aqueous [NbOF5]²⁻, octahedral, singlet; B3LYP-D4/C-PCM with no outer waters; shortest bond length from Nb to F 1.970 Å; longest bond length from Nb to F 2.097 Å; bond length from Nb to oxo 1.761 Å